amorphous phase of In-Ga-Zn-O with 10:1:1 cation stoichiometry, In atom (bonded to 6 O; 3.80 Å from the defect) at interstitial H (charge -1; as a hydroxyl; nearest metals In at 2.4 Å, In at 2.5 Å, In at 2.6 Å, In at 2.9 Å and In at 3.1 Å)
functional: r2SCAN
remark: not checked against measurements; a learned potential made the glass; it may ionize in a larger cell; metals trap two of the electrons, and in HSE06 such forms are almost never as stable as charge +1; without the cell's charged background, about 0.2 eV higher per unit of positive charge; with the core hole its sign may differ
In 1s binding energy shift without final-state effects, relative to the In average in the defect-free film: 0.00 eV
In 1s binding energy shift in the initial-state approximation, relative to the same atom without the defect: -0.03 eV

gas-phase electron-impact dissociative ionization RuF + e⁻ → Ru⁺ + F + 2e⁻
functional: CCSD(T)//ωB97X-D3(BJ)
remark: not checked against measurements; an atom's spin-orbit lowering may be too small
thermochemical onset at 0 K: 11.47 eV

clean monoclinic HfO2(-111) slab, surface Hf atom (bonded to 6 O, and to Cl of the adsorbate; 1.3 Å below the adsorbate-free surface's top heavy atom; one of 4 alike) beside reacted SiCl4 (split into Cl3Si (on Hf and O) and Cl (on Hf)), coverage 0.76 per nm²
functional: PBEsol ΔSCF on r2SCAN+rVV10 geometries
remark: its lab check passed, but had no case like this; its calibration, in a metal, may not carry over; other products may be lower; less sure for a transition metal in a compound
binding energy Eb of the hafnium 4f7/2 level with respect to the vacuum level of the surface without adsorbates (calibrated to one measured line): 21.35 eV

free-standing (011) slab of polar orthorhombic (Pca21) ZrO2 with 4 cation layers, polar axis c, with 3 H2O taken up on each face and 1 × (H⁺ taken off on the positive face and H⁺ added on the negative face) per 38 Å² cell
functional: r2SCAN+rVV10
remark: not checked against measurements
mean Bader charge of H2O bound to no cations (at the polarization's negative face): 0.00 e
average length of the bond from H2O to its 1 coordinating metal ion at the negative polar termination: 2.28 Å
average QTAIM charge of H2O with 1 cation neighbor at the surface with negative polarization charge: 0.01 e

hydroxylated tetragonal SrTiO3(001), SrO-ended, with 3.3 OH that bridge two Sr and 3.3 lattice OH per nm², etch step *Sr + *OH + HI(g) → *Sr-I + H2O(g) (HI turning OH into H2O, with its I going to Sr), 1.21 nm² cell
functional: RPBE//r2SCAN+rVV10
remark: not checked against measurements; the surface is metastable, as it has a lower form
net reaction energy including product desorption, relative to the separated reactants: -1.16 eV

Ru(0001) surface with a monolayer of hydrogen adsorbed at fcc hollow sites, surface Ru atom (bonded to 12 Ru; 2.1 Å below the surface's top heavy atom; one of 16 alike)
functional: r2SCAN ΔSCF on r2SCAN+rVV10 geometries
Ru 3d5/2 core-level binding energy relative to EF (calibrated against one experimental peak): 280.10 eV
XPS chemical shift of Ru 3d5/2 from the substrate component: 0.10 eV
Ru 3d5/2 XPS shift due to initial-state effects, measured from the substrate's own peak: 0.12 eV
Ru 3d5/2 core-level shift from the substrate line (final-state part only): -0.02 eV

wurtzite GaN (space group P63mc), Sn on Ga's site next to a vacancy of N, charge 0, atom: Ga with 3 N at 1.95 to 2.07 Å, 1.8 Å from the defect
functional: r2SCAN
remark: the vacancy's electrons may be shared out unevenly
Ga Bader charge q (ground state): 1.08 e
defect-induced change in the Bader charge on gallium: -0.53 e

free-standing (01-11) film of 6 cation layers cut from hexagonal (P-3m1) La2O3, indexed on a 3.9 × 3.9 × 6.1 Å cell, 2×1 cell, with 1 NH3 taken up on each face per 55 Å² cell
functional: r2SCAN+rVV10
remark: not checked against measurements
cation interlayer relaxation Δd_1,2 vs. bulk (counted from the surface inward, top and bottom averaged): -0.9 %
cation interlayer relaxation Δd_2,3 vs. bulk (counted from the surface inward, top and bottom averaged): 1.3 %
cation interlayer relaxation Δd_3,4 vs. bulk (counted from the surface inward, top and bottom averaged): -0.4 %

low-density amorphous InGaZnO4 (5.24 g/cm³), Ga atom (with a share of the trapped electrons; neighbours O at 1.90, 1.91 and 2.06 Å; nearest metal Zn at 2.50 Å; 1.68 Å from the defect) at an O vacancy (charge 0; the missing O was bonded to 2 Ga and 1 Zn; nearest metals Zn at 1.4 Å, Ga at 1.7 Å, Ga at 2.8 Å, Ga at 3.6 Å and In at 3.7 Å)
functional: HSE06 ΔSCF on r2SCAN geometries
remark: not checked against measurements; a learned potential made the glass
EB(Ga 2p) − ⟨EB(Ga 2p, defect-free film)⟩: -0.41 eV

Pca2₁ ZrO2 with 6.25% Lu on cation sites, compensated by vacancies on 1.56% of O sites, (001) film at 0% biaxial strain, one quasi-random Zr30Lu2O63 cell, single domain, axis 1 the long one and 3 along the polarization as counted from fluorite
functional: r2SCAN+rVV10
remark: not checked against measurements
substrate-clamped piezoelectric constant d33,f in the out-of-plane direction: -3.83 pm/V

gas-phase dissociation AlMe(iBu)⁺ → Al(iBu)⁺ + CH3
functional: ωB97M-V//ωB97X-D3(BJ)
remark: not checked against measurements
E_diss at 0 K: 3.37 eV

Li2AuIn (space group F-43m), r2SCAN structure
functional: PBEsol
ballistic-limit conductance per cross-sectional area, current crossing the (001) plane: 0.771 ×10¹⁵ S/m²
ballistic-limit conductance per cross-sectional area, current crossing the (110) plane: 0.750 ×10¹⁵ S/m²
ballistic-limit conductance per cross-sectional area, current crossing the (111) plane: 0.766 ×10¹⁵ S/m²